Relaxed structures from a DFT study of these cases:
- an S vacancy with added 2 H near the interface of amorphous SiO2 on monolayer MoS2
- an S vacancy near the interface of amorphous SiO2 on monolayer MoS2

They can include metastable forms and reference structures, such as a clean host or a free molecule. Learned potentials proposed many of the starting structures, and made any amorphous part.

A periodic cell (H10Mo16O86S31Si41, charge +1, net moment 1 μB), relaxed in r2SCAN+rVV10:
184
Lattice="12.6898 0 0 0 10.9897 0 0 0 22.2049" pbc="T T T"
S 7.238 0.007 1.527
S 10.408 0.019 1.534
S 0.889 0.056 1.544
S 5.665 2.749 1.484
S 8.83 2.749 1.533
S 2.476 2.776 1.519
S 12.012 2.755 1.531
S 4.053 5.521 1.491
S 7.211 5.483 1.538
S 10.388 5.519 1.522
S 0.863 5.56 1.48
S 5.65 8.242 1.523
S 8.815 8.262 1.528
S 11.974 8.287 1.534
S 4.079 10.967 1.487
S 2.485 8.257 1.552
Mo 4.081 1.781 3.015
Mo 2.41 4.647 3.022
Mo 7.228 1.838 3.081
Mo 10.417 1.844 3.098
Mo 0.938 1.897 3.127
Mo 5.599 4.562 3.074
Mo 8.815 4.58 3.085
Mo 11.987 4.613 3.058
Mo 4.063 7.328 3.087
Mo 7.23 7.327 3.077
Mo 10.397 7.349 3.086
Mo 0.87 7.362 3.085
Mo 2.48 10.1 3.079
Mo 5.649 10.073 3.085
Mo 8.816 10.084 3.089
Mo 11.992 10.113 3.099
H 2.584 1.856 4.046
H 1.746 3.315 4.077
S 4.068 0.015 4.628
S 7.231 0.011 4.645
S 10.39 0.01 4.644
S 5.583 2.728 4.615
S 8.816 2.756 4.649
S 12.011 2.796 4.635
S 0.865 5.53 4.632
S 3.997 5.459 4.618
S 7.203 5.483 4.63
S 10.399 5.508 4.632
S 5.656 8.234 4.636
S 8.805 8.245 4.643
S 2.474 8.27 4.638
S 0.904 0.049 4.663
S 11.979 8.273 4.651
O 11.165 1.417 7.099
H 4.57 8.58 7.217
O 4.566 9.532 7.349
H 10.762 0.634 7.49
O 10.98 4.012 7.666
H 12.013 6.931 7.738
H 10.196 8.338 7.694
O 9.646 9.14 7.695
O 0.64 2.782 7.921
O 11.086 6.698 7.857
O 7.159 9.861 7.973
Si 11.699 2.614 8.051
Si 5.624 10.1 8.446
O 5.261 0.67 8.633
Si 10.833 5.291 8.666
Si 8.385 9.089 8.713
O 3.093 2.16 8.849
O 7.986 7.57 9.095
Si 1.544 2.351 9.216
O 9.316 5.325 9.202
O 5.51 3.131 9.427
Si 4.557 1.838 9.491
O 6.602 5.416 9.477
O 11.378 2.264 9.615
O 0.903 0.929 9.74
O 11.99 5.129 9.778
Si 8.02 6.123 9.788
O 5.512 9.314 9.846
O 8.717 9.84 10.099
O 4.038 5.115 10.243
Si 5.529 4.505 10.275
Si 12.124 1.077 10.446
O 1.308 3.466 10.385
O 1.639 6.063 10.437
O 11.172 10.761 10.383
Si 0.579 4.874 10.731
O 3.7 7.635 10.658
Si 3.135 6.189 11.034
Si 9.677 10.708 11.032
O 9.096 1.24 11.119
O 4.41 1.522 11.069
Si 4.517 8.942 11.052
O 3.442 10.127 11.284
O 8.117 6.08 11.402
O 5.861 4.363 11.86
O 12.418 1.475 11.988
O 10.559 5.974 11.998
Si 3.732 0.5 12.119
O 9.131 3.666 12.176
O 0.182 4.995 12.31
O 6.967 2.138 12.408
Si 8.591 2.147 12.368
Si 9.14 5.288 12.366
O 5.439 8.742 12.371
O 0.725 10.082 12.496
O 9.717 10.092 12.536
O 2.35 1.152 12.632
O 3.126 5.97 12.646
O 12.521 7.613 12.748
Si 0.826 0.674 12.873
Si 11.878 6.14 12.919
Si 6.048 3.299 13.059
O 4.756 0.088 13.31
Si 0.686 8.781 13.454
Si 5.77 9.827 13.54
O 7.292 10.336 13.504
O 9.059 1.337 13.713
O 4.641 2.788 13.692
O 2.209 8.238 13.673
Si 8.844 10.704 13.777
O 8.86 5.598 13.916
Si 2.769 6.752 14.021
O 6.863 3.91 14.33
O 0.447 0.887 14.419
O 11.395 6.01 14.463
O 1.58 6.028 14.882
O 4.126 6.845 14.915
O 0.054 9.289 14.874
O 5.528 9.115 14.959
Si 9.887 6.047 15.076
Si 4.041 2.859 15.203
O 2.801 3.861 15.207
O 9.342 10.088 15.166
O 9.299 7.477 15.545
Si 0.261 10.746 15.565
O 3.539 1.411 15.711
Si 4.803 7.979 15.845
Si 6.747 3.681 15.931
Si 1.781 4.839 15.972
O 5.171 3.432 16.228
O 9.903 5.002 16.309
Si 9.228 8.915 16.267
O 7.58 2.36 16.401
O 0.487 3.962 16.45
O 11.731 0.234 16.468
O 1.606 10.725 16.456
O 3.648 8.708 16.718
O 7.344 4.922 16.797
Si 2.654 0.862 16.947
O 5.911 7.412 16.905
O 7.846 9.158 17.106
O 10.509 8.934 17.239
O 2.417 5.469 17.334
Si 8.822 4.917 17.511
O 9.585 1.125 17.585
O 1.875 2.076 17.672
Si 11.146 0.848 17.834
Si 8.338 2.106 17.823
Si 0.591 3.068 17.827
O 3.625 0.109 17.995
Si 6.655 8.427 17.953
Si 3.842 9.497 18.121
O 11.957 2.214 18.178
O 8.924 3.536 18.346
O 9.135 6.157 18.476
O 5.429 9.354 18.535
H 6.728 0.825 18.737
O 12.644 8.511 18.735
Si 11.134 9.107 18.715
Si 2.087 5.27 18.924
O 7.321 1.55 18.951
O 0.945 4.102 19.026
O 11.255 10.71 19.01
O 2.71 8.911 19.12
O 7.387 7.834 19.27
H 3.993 4.199 19.372
O 1.528 6.618 19.591
Si 8.867 7.25 19.636
Si 1.308 8.216 19.587
O 3.433 4.887 19.741
O 10.082 8.335 19.701
O 8.824 6.582 21.11
O 0.972 8.785 21.071
H 8.108 5.963 21.281
H 1.738 8.933 21.633

A periodic cell (H10Mo16O86S31Si41, charge -1, net moment 1 μB), relaxed in r2SCAN+rVV10:
184
Lattice="12.6898 0 0 0 10.9897 0 0 0 22.2049" pbc="T T T"
S 5.616 2.808 1.449
S 0.812 0.035 1.494
S 7.157 0.03 1.493
S 10.338 0.034 1.506
S 2.403 2.784 1.481
S 8.754 2.79 1.491
S 11.888 2.805 1.465
S 3.971 5.518 1.492
S 7.148 5.532 1.508
S 0.785 5.561 1.48
S 10.315 5.553 1.501
S 2.398 8.27 1.547
S 5.564 8.253 1.507
S 8.741 8.29 1.512
S 11.906 8.287 1.527
S 3.978 10.969 1.455
Mo 4.053 1.832 2.98
Mo 0.784 1.918 3.002
Mo 7.164 1.875 3.037
Mo 10.332 1.878 3.05
Mo 2.333 4.611 3.016
Mo 11.895 4.636 3.035
Mo 5.561 10.1 3.043
Mo 5.559 4.594 3.051
Mo 8.741 4.617 3.056
Mo 3.981 7.329 3.067
Mo 0.797 7.359 3.077
Mo 7.158 7.36 3.062
Mo 10.318 7.374 3.072
Mo 2.407 10.128 3.065
Mo 8.739 10.113 3.057
Mo 11.927 10.124 3.069
H 1.67 3.191 4.028
H 3.092 2.409 4.237
S 7.146 0.044 4.6
S 10.322 0.041 4.598
S 0.841 0.119 4.604
S 3.988 0.069 4.589
S 5.559 2.765 4.588
S 8.744 2.783 4.609
S 11.931 2.811 4.586
S 0.794 5.509 4.623
S 3.931 5.455 4.602
S 7.144 5.52 4.61
S 10.321 5.533 4.61
S 2.4 8.28 4.62
S 5.564 8.264 4.603
S 8.731 8.287 4.625
S 11.911 8.29 4.637
H 4.952 8.95 6.653
H 11.518 6.557 6.934
O 11.208 1.331 7.123
O 4.64 9.506 7.381
H 10.769 0.541 7.455
O 10.983 3.944 7.674
H 10.288 8.385 7.708
O 11.028 6.622 7.763
O 9.753 9.191 7.8
O 0.657 2.738 7.925
Si 11.717 2.548 8.033
O 7.231 9.867 8.027
Si 5.681 10.083 8.455
Si 10.841 5.25 8.624
O 5.314 0.648 8.726
Si 8.453 9.086 8.75
O 3.124 2.145 8.879
O 8.059 7.556 9.103
Si 1.567 2.336 9.213
O 9.355 5.283 9.267
Si 4.587 1.833 9.518
O 5.532 3.132 9.454
O 6.63 5.42 9.491
O 11.408 2.237 9.621
O 0.945 0.918 9.779
O 11.997 5.14 9.757
Si 8.059 6.111 9.79
O 5.551 9.302 9.869
O 8.744 9.806 10.173
Si 5.553 4.513 10.281
O 4.063 5.125 10.268
O 1.324 3.469 10.37
O 1.656 6.065 10.45
O 11.211 10.741 10.43
Si 12.156 1.066 10.456
Si 0.586 4.876 10.697
O 3.707 7.644 10.715
Si 3.146 6.191 11.049
O 9.133 1.228 11.148
O 4.426 1.554 11.111
Si 4.549 8.947 11.06
Si 9.715 10.693 11.068
O 3.481 10.14 11.303
O 8.125 6.084 11.415
O 5.887 4.369 11.872
O 12.445 1.472 12.004
O 10.57 5.989 11.998
Si 3.762 0.509 12.141
O 9.155 3.667 12.189
O 0.188 4.987 12.287
O 6.992 2.136 12.406
Si 8.617 2.147 12.378
Si 9.156 5.293 12.363
O 5.463 8.746 12.393
O 0.758 10.075 12.512
O 9.758 10.102 12.585
O 2.377 1.144 12.675
O 3.13 5.956 12.666
O 12.55 7.608 12.749
Si 0.848 0.669 12.886
Si 11.899 6.135 12.903
Si 6.072 3.296 13.058
O 4.785 0.092 13.335
Si 0.709 8.772 13.464
O 7.317 10.339 13.526
Si 5.795 9.827 13.558
O 9.071 1.35 13.738
O 4.668 2.787 13.699
O 2.228 8.228 13.701
Si 8.866 10.716 13.806
O 8.881 5.601 13.917
Si 2.792 6.74 14.041
O 6.895 3.895 14.332
O 0.452 0.877 14.431
O 11.421 6.007 14.452
O 1.616 6.02 14.922
O 4.159 6.841 14.921
O 0.065 9.278 14.88
O 5.555 9.113 14.978
Si 9.915 6.054 15.069
Si 4.07 2.852 15.211
O 2.821 3.842 15.213
O 9.353 10.107 15.203
O 9.333 7.491 15.527
Si 0.283 10.732 15.575
O 3.576 1.402 15.718
Si 6.777 3.672 15.935
Si 4.832 7.971 15.861
Si 1.82 4.822 16.004
O 5.201 3.429 16.226
O 9.933 5.01 16.3
Si 9.251 8.913 16.284
O 7.607 2.353 16.411
O 1.648 10.703 16.434
O 11.769 0.223 16.492
O 0.517 3.952 16.473
O 3.674 8.691 16.733
O 7.377 4.92 16.785
Si 2.686 0.84 16.946
O 5.94 7.399 16.916
O 7.866 9.14 17.119
O 10.534 8.932 17.244
O 2.473 5.421 17.365
Si 8.853 4.926 17.506
O 9.614 1.122 17.584
O 1.89 2.044 17.668
Si 8.373 2.11 17.834
Si 0.619 3.047 17.845
Si 11.169 0.834 17.856
O 3.656 0.092 17.993
Si 6.679 8.409 17.976
Si 3.861 9.479 18.142
O 11.979 2.203 18.189
O 8.967 3.543 18.332
O 9.157 6.181 18.444
O 5.451 9.337 18.545
O 12.682 8.521 18.693
Si 11.164 9.089 18.726
H 6.822 0.794 18.826
O 7.365 1.573 18.973
O 0.989 4.063 19.049
Si 2.123 5.24 18.96
O 11.266 10.696 19.024
O 2.723 8.906 19.126
O 7.41 7.824 19.291
O 1.55 6.613 19.545
Si 1.318 8.208 19.598
Si 8.889 7.226 19.657
O 10.113 8.307 19.693
O 3.449 4.877 19.803
H 3.732 3.966 19.888
O 0.915 8.756 21.048
O 8.871 6.512 21.086
H 8.067 6.168 21.489
H 1.529 8.661 21.792

A periodic cell (H10Mo16O86S31Si41), relaxed in r2SCAN+rVV10:
184
Lattice="12.6898 0 0 0 10.9897 0 0 0 22.2049" pbc="T T T"
S 0.827 0.043 1.532
S 10.356 0.003 1.524
S 8.774 2.749 1.505
S 11.93 2.747 1.493
S 2.417 2.756 1.508
S 5.627 2.771 1.463
S 0.825 5.534 1.494
S 3.965 5.481 1.52
S 7.157 5.489 1.521
S 10.333 5.52 1.507
S 5.576 8.213 1.52
S 8.758 8.255 1.524
S 11.927 8.269 1.541
S 3.997 10.935 1.467
S 7.176 10.98 1.505
S 2.418 8.246 1.565
Mo 4.062 1.788 2.991
Mo 7.179 1.835 3.05
Mo 11.924 4.601 3.042
Mo 10.352 1.843 3.074
Mo 0.819 1.933 3.061
Mo 2.316 4.566 3.055
Mo 5.566 4.555 3.067
Mo 8.758 4.578 3.064
Mo 0.815 7.337 3.096
Mo 3.992 7.3 3.089
Mo 7.174 7.32 3.072
Mo 10.338 7.342 3.081
Mo 2.427 10.105 3.083
Mo 5.581 10.061 3.057
Mo 8.757 10.077 3.073
Mo 11.943 10.104 3.092
H 1.668 3.213 4.128
H 3.106 2.293 4.284
S 4.015 0.029 4.605
S 7.163 0.006 4.616
S 10.334 0.008 4.624
S 0.859 0.099 4.621
S 5.571 2.723 4.6
S 8.755 2.749 4.623
S 11.933 2.798 4.613
S 3.938 5.421 4.613
S 0.789 5.493 4.643
S 7.159 5.48 4.62
S 10.338 5.498 4.616
S 5.588 8.226 4.619
S 8.747 8.246 4.635
S 2.415 8.26 4.643
S 11.923 8.264 4.65
H 4.882 8.81 6.816
O 11.181 1.376 7.115
H 11.822 6.715 7.237
O 4.625 9.569 7.351
H 10.797 0.572 7.481
O 10.992 3.975 7.672
H 10.252 8.371 7.71
O 11.038 6.656 7.794
O 9.716 9.181 7.758
O 0.655 2.755 7.927
Si 11.714 2.578 8.048
O 7.21 9.875 8.009
Si 5.667 10.106 8.458
Si 10.843 5.27 8.643
O 5.301 0.668 8.714
Si 8.434 9.098 8.74
O 3.116 2.156 8.874
O 8.04 7.571 9.099
Si 1.563 2.345 9.221
O 9.344 5.31 9.239
O 5.524 3.149 9.446
Si 4.579 1.851 9.522
O 6.626 5.431 9.487
O 11.4 2.251 9.624
O 0.933 0.926 9.77
O 12.001 5.138 9.764
Si 8.05 6.127 9.792
O 5.539 9.301 9.853
O 8.739 9.828 10.149
Si 5.548 4.527 10.283
O 4.061 5.144 10.258
O 1.322 3.474 10.38
O 1.653 6.07 10.445
O 11.201 10.755 10.419
Si 12.149 1.076 10.461
Si 0.588 4.881 10.714
O 3.691 7.662 10.702
Si 3.142 6.205 11.046
O 9.124 1.242 11.141
O 4.424 1.571 11.11
Si 4.538 8.96 11.056
Si 9.704 10.708 11.061
O 3.48 10.162 11.288
O 8.129 6.093 11.411
O 5.879 4.38 11.871
O 12.439 1.482 12.005
O 10.573 5.993 12
Si 3.757 0.524 12.14
O 9.152 3.676 12.185
O 0.19 4.999 12.299
O 6.987 2.15 12.41
Si 8.612 2.158 12.378
Si 9.157 5.301 12.367
O 5.457 8.759 12.383
O 0.752 10.089 12.511
O 9.745 10.107 12.573
O 2.371 1.16 12.666
O 3.131 5.97 12.66
O 12.546 7.619 12.752
Si 0.845 0.681 12.889
Si 11.897 6.147 12.912
Si 6.067 3.31 13.062
O 4.776 0.101 13.333
Si 0.706 8.786 13.464
O 7.31 10.349 13.521
Si 5.788 9.837 13.554
O 9.07 1.356 13.732
O 4.663 2.797 13.702
O 2.227 8.242 13.694
Si 8.86 10.722 13.8
O 8.878 5.61 13.918
Si 2.786 6.753 14.035
O 6.886 3.913 14.335
O 0.455 0.891 14.433
O 11.415 6.019 14.459
O 1.602 6.03 14.903
O 4.147 6.849 14.923
O 0.066 9.291 14.882
O 5.549 9.118 14.97
Si 9.908 6.062 15.074
Si 4.065 2.863 15.214
O 2.822 3.862 15.219
O 9.35 10.111 15.194
O 9.323 7.495 15.537
Si 0.277 10.747 15.577
O 3.564 1.415 15.722
Si 6.772 3.685 15.936
Si 4.823 7.981 15.857
Si 1.805 4.839 15.99
O 5.197 3.435 16.235
O 9.926 5.017 16.306
Si 9.244 8.923 16.281
O 7.607 2.366 16.407
O 11.752 0.235 16.485
O 0.509 3.961 16.463
O 1.631 10.724 16.454
O 3.667 8.709 16.727
O 7.369 4.929 16.796
O 5.929 7.411 16.915
Si 2.676 0.859 16.953
O 7.86 9.155 17.118
O 10.526 8.94 17.247
O 2.445 5.459 17.351
Si 8.847 4.931 17.51
O 9.605 1.129 17.598
O 1.893 2.071 17.678
Si 8.365 2.119 17.833
Si 0.612 3.066 17.84
Si 11.165 0.847 17.852
O 3.647 0.107 18
Si 6.671 8.423 17.969
Si 3.856 9.494 18.136
O 11.977 2.214 18.188
O 8.957 3.55 18.341
O 9.155 6.179 18.461
O 5.445 9.35 18.546
O 12.671 8.521 18.711
Si 11.157 9.104 18.724
H 6.779 0.825 18.784
Si 2.111 5.266 18.944
O 7.344 1.58 18.963
O 0.971 4.095 19.039
O 11.271 10.708 19.023
O 2.721 8.912 19.125
O 7.404 7.834 19.284
H 3.943 4.112 19.516
O 1.547 6.621 19.585
Si 8.886 7.246 19.649
Si 1.317 8.218 19.597
O 10.107 8.327 19.702
O 3.449 4.894 19.772
O 8.854 6.56 21.103
O 0.934 8.78 21.059
H 8.069 6.078 21.38
H 1.6 8.722 21.755

A periodic cell (H10Mo16O86S31Si41, charge -2), relaxed in r2SCAN+rVV10:
184
Lattice="12.6898 0 0 0 10.9897 0 0 0 22.2049" pbc="T T T"
S 4.034 0.028 1.411
S 2.44 2.833 1.415
S 5.664 2.847 1.415
S 0.795 5.617 1.42
S 4.06 5.581 1.4
S 0.868 0.079 1.469
S 7.22 0.101 1.472
S 10.389 0.107 1.493
S 8.811 2.852 1.485
S 11.966 2.859 1.48
S 7.219 5.587 1.481
S 10.375 5.601 1.498
S 2.448 8.308 1.471
S 5.637 8.323 1.458
S 11.94 8.348 1.49
S 8.799 8.356 1.489
Mo 4.06 1.878 2.913
Mo 2.407 4.71 2.924
Mo 0.893 1.921 2.995
Mo 7.206 1.939 3.02
Mo 10.393 1.947 3.038
Mo 5.609 4.654 2.999
Mo 8.793 4.675 3.048
Mo 11.965 4.693 3.031
Mo 0.848 7.411 3.019
Mo 4.04 7.38 2.996
Mo 7.212 7.421 3.03
Mo 2.461 10.141 3.005
Mo 5.618 10.159 3.003
Mo 8.79 10.176 3.043
Mo 11.986 10.173 3.039
Mo 10.37 7.435 3.051
H 2.606 2.062 3.964
H 1.921 3.395 3.995
S 4.032 0.118 4.539
S 5.534 2.829 4.549
S 3.986 5.508 4.542
S 0.906 0.125 4.585
S 7.185 0.107 4.575
S 10.393 0.103 4.573
S 8.787 2.844 4.601
S 12.035 2.841 4.583
S 0.886 5.575 4.567
S 7.179 5.579 4.577
S 10.386 5.596 4.597
S 2.462 8.311 4.557
S 5.6 8.319 4.556
S 8.775 8.344 4.6
S 11.978 8.34 4.6
H 10.964 0.973 6.49
H 4.943 8.984 6.585
H 10.971 6.367 6.732
O 11.037 1.202 7.428
O 4.632 9.384 7.412
O 10.907 3.905 7.717
O 10.967 6.551 7.689
H 10.235 8.217 7.721
O 9.689 9.02 7.767
O 0.6 2.694 7.92
O 7.212 9.844 8.047
Si 11.655 2.518 8.073
Si 5.656 10.045 8.447
Si 10.782 5.236 8.626
O 5.259 0.613 8.677
Si 8.428 9.031 8.748
O 3.092 2.144 8.875
Si 1.532 2.332 9.201
O 7.958 7.533 9.175
O 9.31 5.27 9.317
Si 4.547 1.782 9.504
O 5.512 3.07 9.494
O 6.581 5.369 9.539
O 11.422 2.279 9.695
O 11.965 5.204 9.74
O 0.942 0.922 9.816
Si 8.002 6.082 9.835
O 5.517 9.325 9.895
O 8.769 9.764 10.157
O 1.295 3.496 10.333
Si 5.514 4.449 10.321
O 4.012 5.035 10.318
Si 12.15 1.072 10.486
O 1.639 6.079 10.466
O 11.22 10.742 10.468
Si 0.551 4.894 10.669
O 3.762 7.563 10.731
O 4.386 1.457 11.09
Si 3.127 6.143 11.076
Si 4.547 8.898 11.081
Si 9.712 10.668 11.058
O 9.102 1.194 11.153
O 3.435 10.044 11.367
O 8.07 6.044 11.462
O 5.852 4.314 11.915
O 12.447 1.46 12.043
O 10.527 5.968 12.016
Si 3.737 0.439 12.152
O 9.127 3.632 12.209
O 0.154 4.978 12.265
O 6.972 2.088 12.436
Si 8.598 2.108 12.388
Si 9.121 5.257 12.388
O 5.478 8.705 12.404
O 0.735 10.047 12.547
O 9.747 10.069 12.58
O 2.373 1.096 12.708
O 3.086 5.92 12.696
O 12.512 7.588 12.774
Si 0.838 0.641 12.917
Si 11.867 6.11 12.902
Si 6.056 3.245 13.099
O 4.782 0.051 13.341
Si 0.678 8.743 13.495
O 7.316 10.31 13.54
Si 5.798 9.792 13.566
O 9.069 1.315 13.746
O 4.654 2.739 13.748
O 2.191 8.186 13.741
Si 8.868 10.679 13.807
O 8.864 5.557 13.948
Si 2.771 6.704 14.076
O 6.891 3.838 14.367
O 0.451 0.849 14.464
O 11.413 5.956 14.456
O 4.157 6.811 14.925
O 0.037 9.254 14.912
O 1.622 5.983 14.992
O 5.563 9.077 14.986
Si 9.912 6.01 15.086
O 9.355 10.067 15.204
Si 4.069 2.805 15.266
O 2.832 3.811 15.289
O 9.346 7.453 15.543
Si 0.272 10.707 15.608
O 3.57 1.357 15.773
Si 4.836 7.936 15.868
Si 6.784 3.623 15.972
Si 1.835 4.793 16.081
O 5.212 3.375 16.27
O 9.94 4.965 16.315
Si 9.252 8.88 16.294
O 11.764 0.217 16.524
O 7.616 2.308 16.455
O 0.529 3.926 16.546
O 1.636 10.661 16.468
O 3.677 8.659 16.732
O 7.387 4.877 16.808
O 5.942 7.358 16.921
Si 2.673 0.793 16.997
O 7.863 9.098 17.123
O 10.532 8.916 17.256
O 2.485 5.395 17.444
Si 8.864 4.891 17.527
O 9.615 1.084 17.643
O 1.874 1.991 17.715
Si 11.174 0.805 17.903
Si 8.379 2.08 17.885
Si 0.624 3.013 17.916
O 3.635 0.029 18.039
Si 6.681 8.365 17.988
O 11.975 2.176 18.246
Si 3.855 9.417 18.16
O 8.988 3.514 18.358
O 9.172 6.163 18.438
O 5.446 9.282 18.557
O 12.678 8.466 18.682
Si 11.165 9.05 18.74
H 6.744 0.856 18.879
O 7.377 1.561 19.031
Si 2.122 5.215 19.037
O 0.995 4.029 19.116
O 2.725 8.799 19.122
O 11.287 10.652 19.052
O 7.414 7.783 19.3
O 1.483 6.561 19.633
Si 1.296 8.166 19.62
Si 8.892 7.183 19.672
O 10.11 8.272 19.701
O 3.496 4.822 19.778
H 3.55 4.852 20.74
O 0.892 8.802 21.027
O 8.886 6.42 21.066
H 8.11 6.206 21.6
H 1.481 8.727 21.797

A periodic cell (H10Mo16O86S31Si41, charge -2), relaxed in r2SCAN+rVV10:
184
Lattice="12.6898 0 0 0 10.9897 0 0 0 22.2049" pbc="T T T"
S 0.859 0.063 1.433
S 4.026 0.11 1.445
S 2.426 2.858 1.443
S 5.655 2.892 1.437
S 11.926 2.907 1.436
S 0.84 5.625 1.45
S 4.065 5.623 1.431
S 7.204 0.131 1.475
S 10.381 0.126 1.483
S 8.794 2.888 1.473
S 7.234 5.639 1.473
S 10.396 5.628 1.502
S 11.953 8.347 1.494
S 2.446 8.351 1.497
S 5.627 8.375 1.472
S 8.805 8.385 1.487
Mo 4.063 1.983 2.946
Mo 2.468 4.713 2.949
Mo 0.804 1.906 2.972
Mo 7.205 1.971 3.021
Mo 10.38 1.977 3.021
Mo 5.644 4.712 2.999
Mo 8.801 4.716 3.041
Mo 11.981 4.703 3.037
Mo 0.855 7.422 3.037
Mo 4.044 7.433 3.013
Mo 7.221 7.464 3.032
Mo 2.446 10.2 3.023
Mo 5.604 10.213 3.018
Mo 8.785 10.207 3.038
Mo 11.979 10.182 3.029
Mo 10.379 7.459 3.053
H 3.124 3.269 3.94
H 1.824 2.434 4.202
S 0.874 0.134 4.577
S 7.185 0.141 4.579
S 10.388 0.131 4.559
S 4.002 0.209 4.556
S 5.59 2.88 4.563
S 8.792 2.879 4.59
S 12 2.863 4.573
S 0.921 5.547 4.582
S 4.023 5.585 4.555
S 7.202 5.627 4.581
S 10.397 5.618 4.596
S 2.455 8.354 4.57
S 5.611 8.371 4.568
S 8.785 8.38 4.599
S 11.978 8.358 4.608
H 10.947 0.965 6.485
H 4.92 8.996 6.588
H 10.988 6.359 6.733
O 11.043 1.191 7.423
O 4.625 9.352 7.441
O 10.913 3.893 7.715
O 10.977 6.541 7.691
H 10.24 8.209 7.717
O 9.692 9.011 7.765
O 0.604 2.68 7.918
O 7.212 9.826 8.043
Si 11.66 2.506 8.071
Si 5.659 10.029 8.455
Si 10.79 5.224 8.625
O 5.268 0.601 8.674
Si 8.43 9.018 8.746
O 3.097 2.128 8.872
Si 1.537 2.317 9.198
O 7.964 7.519 9.174
O 9.318 5.258 9.314
Si 4.553 1.767 9.5
O 5.516 3.057 9.49
O 6.59 5.353 9.535
O 11.427 2.264 9.693
O 11.972 5.188 9.739
O 0.947 0.907 9.814
Si 8.009 6.068 9.832
O 5.531 9.322 9.91
O 8.771 9.754 10.153
O 1.302 3.481 10.331
Si 5.52 4.436 10.316
O 4.02 5.024 10.313
Si 12.154 1.057 10.484
O 1.646 6.065 10.463
O 11.224 10.727 10.466
Si 0.559 4.88 10.668
O 3.77 7.553 10.723
O 4.391 1.442 11.086
Si 3.135 6.133 11.07
Si 4.551 8.886 11.086
Si 9.716 10.654 11.056
O 9.109 1.18 11.152
O 3.438 10.03 11.37
O 8.077 6.029 11.46
O 5.858 4.301 11.91
O 12.451 1.447 12.04
O 10.534 5.953 12.013
Si 3.742 0.427 12.151
O 9.134 3.617 12.208
O 0.162 4.964 12.264
O 6.978 2.074 12.432
Si 8.604 2.093 12.387
Si 9.128 5.243 12.386
O 5.474 8.686 12.414
O 0.74 10.034 12.545
O 9.75 10.054 12.578
O 2.378 1.085 12.706
O 3.097 5.911 12.691
O 12.518 7.574 12.771
Si 0.843 0.628 12.915
Si 11.874 6.096 12.9
Si 6.062 3.231 13.094
O 4.787 0.039 13.339
Si 0.684 8.73 13.492
O 7.319 10.293 13.54
Si 5.799 9.778 13.569
O 9.072 1.299 13.744
O 4.66 2.724 13.742
O 2.198 8.174 13.738
Si 8.871 10.663 13.806
O 8.871 5.544 13.945
Si 2.779 6.692 14.072
O 6.896 3.826 14.362
O 0.456 0.835 14.462
O 11.419 5.943 14.454
O 4.164 6.8 14.924
O 0.043 9.239 14.909
O 1.629 5.968 14.985
O 5.563 9.07 14.994
Si 9.919 5.997 15.084
O 9.359 10.052 15.203
Si 4.074 2.79 15.259
O 2.834 3.792 15.277
O 9.352 7.439 15.542
Si 0.278 10.692 15.605
O 3.578 1.342 15.768
Si 4.84 7.923 15.871
Si 6.788 3.611 15.967
Si 1.84 4.776 16.072
O 5.215 3.364 16.263
O 9.945 4.949 16.311
Si 9.258 8.865 16.294
O 11.77 0.201 16.522
O 7.619 2.296 16.451
O 0.534 3.912 16.538
O 1.643 10.646 16.463
O 3.679 8.639 16.739
O 7.391 4.866 16.802
O 5.948 7.345 16.922
Si 2.68 0.779 16.992
O 7.87 9.083 17.124
O 10.539 8.902 17.254
O 2.496 5.375 17.434
Si 8.868 4.879 17.522
O 9.62 1.074 17.636
O 1.88 1.977 17.708
Si 11.178 0.792 17.899
Si 8.383 2.068 17.88
Si 0.63 2.999 17.909
O 3.642 0.016 18.034
Si 6.687 8.352 17.989
O 11.981 2.162 18.241
Si 3.86 9.404 18.163
O 8.99 3.503 18.355
O 9.177 6.154 18.429
O 5.452 9.27 18.557
O 12.683 8.456 18.685
Si 11.17 9.038 18.739
H 6.75 0.84 18.871
O 7.382 1.545 19.025
Si 2.131 5.198 19.026
O 11.288 10.64 19.05
O 1.001 4.014 19.108
O 2.73 8.794 19.129
O 7.419 7.77 19.303
O 1.494 6.547 19.618
Si 1.303 8.151 19.62
Si 8.897 7.168 19.669
O 10.114 8.26 19.699
O 3.504 4.804 19.769
H 3.551 4.818 20.731
O 0.898 8.77 21.034
O 8.894 6.39 21.054
H 8.126 6.215 21.614
H 1.494 8.709 21.8
